1. amorphous In-Ga-Zn oxide (In:Ga:Zn = 1:3:2), In atom (bonded to 6 O; 3.04 Å from the defect) at interstitial H (charge -1; as H on metal; nearest metals Zn at 1.6 Å, Ga at 2.2 Å, Zn at 2.7 Å, Ga at 2.9 Å and In at 3.0 Å): DFT (r2SCAN) (remark: not checked against measurements; a learned potential made the glass; usually not the lowest form at this charge; without the cell's charged background, about 0.2 eV higher per unit of positive charge; with the core hole its sign may differ) ΔE$_{B}$(In 1s, initial state) with respect to the pristine-film In average -0.02 eV, initial-state chemical shift of the In 1s XPS binding energy from the same atom's defect-free value -0.07 eV
2. gas-phase reaction SiH3Cl + NH3 → SiH2Cl(NH2) + H2: ωB97M-V//PBE0-D3(BJ) (remark: not checked against measurements; the barrier from the reactants' complex may be much higher) Δ‡H (one step, 298 K, from separated reactants) 136.8 kJ/mol, ΔG^‡ at 298 K, 1 bar for one step, referenced to isolated reactants 179 kJ/mol, ΔG^‡ at 500 K, 1 bar for one step, referenced to isolated reactants 207 kJ/mol, ΔG^‡ at 700 K, 1 bar for one step, referenced to isolated reactants 235 kJ/mol
3. amorphous InGaZnO$_{4}$, Ga atom (bonded to 4 O; 2.90 Å from the defect) at interstitial H (charge -1; as H on metal; nearest metals Ga at 1.7 Å, Zn at 1.8 Å, Ga at 2.9 Å, Zn at 2.9 Å and Ga at 3.2 Å): LAK on r²SCAN geometries (remark: such values missed their lab check; a learned potential made the glass; usually not the lowest form at this charge; the sign means little, as η is near 1) C_Q (e²qQ/h) of ⁷¹Ga 14.6 MHz
4. perovskite SrTiO$_{3}$ with 2 Y substituting for Ti and 1 O vacancy per 8 formula units, 0 K clamped monodomain response, lowest-energy atomic arrangement found, zero-stress geometry in P1, axes a$_{pc}$ ≤ b$_{pc}$ ≤ c$_{pc}$: DFT-PBEsol (remark: the same calculation in r2SCAN+rVV10 missed its lab check; the cell is polar, so this may be a frozen ferroelectric's response; omits the quantum motion that keeps real SrTiO3 non-polar) minimum principal static relative permittivity 25.7, median eigenvalue of the static permittivity tensor ε$_{s}$ 31.1, largest principal static dielectric constant 36.1
5. rearranged form of amorphous Si3N4 with F and NH, after replacing 5.2 N per nm² by 3 F each, surface unit cell of 1.16 nm²: RPBE//r²SCAN+rVV10 (remark: a rebuilt layer, which a real surface needn't reach; one patch of a glass that a learned potential made) shift of the vacuum level from the unmodified surface, relative to the potential deep in the slab 1.28 eV
6. surface reaction CH$_{3}$CHCH$_{2}$_ads → CH$_{2}$CHCH$_{2}$_ads + H_ads on single-crystal Ir(211): harmonic transition-state theory on optB88-vdW//rev-vdW-DF2 (remark: the same calculation in rev-vdW-DF2 missed its lab check on barriers) log10 of the forward rate constant in s⁻¹ at 200 °C 10.8, log10 of the forward rate constant in s⁻¹ at 300 °C 11.1, log10 of the forward rate constant in s⁻¹ at 400 °C 11.4, lg(k$_{rev}$/s⁻¹) at 300 °C, site-normalised, unit coverages 4.2, log10 of the reaction probability per incident gas molecule at 300 °C 0.0
7. gaseous tris(acetylacetonato)aluminium (Al(acac)3), Al atom (bonded to 6 O), free gas-phase molecule: HSE06 ΔSCF on r²SCAN+rVV10 geometries (remark: its lab check passed, but lacked some of these elements) Al 2p3/2 binding energy shift relative to Al bonded to 3 Cl in gas-phase AlCl$_{3}$ -3.54 eV
8. ZrN (Fm-3m), dissolved Ni, rich limits set by the pure elements or spontaneous vacancies, ignoring other compounds: RPBE on r²SCAN geometries (remark: not checked against measurements) Q$_{int}$ (equilibrium, Zr-rich, from the most stable site) 4.64 eV, Q$_{int}$ (equilibrium, N-rich, from the most stable site) 5.05 eV
9. Si, manganese interstitial (Mn$_\text{i}$), charge +2, spin 5/2, about Td symmetry, nucleus: Si with 4 Si at 2.35 Å, 4.82 Å from the atom with the most spin, mean of 4 alike: DD-PBE0 on HSE06 geometries (remark: the isotropic part lacks core polarization) ²⁹Si isotropic hyperfine coupling constant -1.88 MHz, A$_{dip}$(²⁹Si) (A∥ = A$_{iso}$ + 2A_dip) -0.81 MHz
10. T-phase (P42/nmc) ZrO$_{2}$ (100) film with 8 layers of metal ions and vacuum on both sides, indices for (a, b, c) = (3.6, 3.6, 5.2) Å, 3 HF(ads) per 37 Å² on each side: r²SCAN+rVV10 (remark: not checked against measurements; it may have no barrier to the lower form; sensitive to the arrangement of H; only metastable) effective coordination number (ECN) in cation layer 7, counting from the face with higher E$_{vac}$ 6.8, effective coordination number (ECN) in cation layer 8, counting from the face with higher E$_{vac}$ 6.2
11. the reaction WH2Cp2* + H* → WH2(Cp)* + CpH* on W(110): r²SCAN+rVV10//rev-vdW-DF2 (remark: this method puts whole depositions too far uphill) ΔE$_{r}$ (each adsorbed species calculated separately) 0.27 eV
12. OH-terminated bixbyite Y$_{2}$O$_{3}$(111) with a bridging OH density of 3.1 nm⁻², surface O atom (bonded to H and 3 Y; level with the surface's top heavy atom; one of 3 alike): PBEsol ΔSCF on r²SCAN+rVV10 geometries (remark: its lab check passed, but had no case like this) O 1s XPS binding energy on the vacuum scale with single-line experimental calibration 535.34 eV, ΔBE(O 1s) vs. the substrate peak 2.20 eV